LAK on r²SCAN geometries predicts that an O atom (neighbours Zn at 1.92 Å (which has 4 O), In at 2.09 Å (5 O), In at 2.13 Å (5 O); 2.6 Å from the defect) at an O vacancy (charge +1; the missing O was bonded to 2 In, 1 Ga and 1 Zn; nearest metals In at 1.8 Å, In at 2.1 Å, Ga at 2.1 Å, Zn at 2.7 Å and In at 3.1 Å) in amorphous form of InGaZnO4 (remark: a learned potential made the glass) has a s-orbital spin population in the atom's PAW sphere of 0.009 electrons and a p-electron spin moment of the atom within its PAW sphere of 0.051 electrons.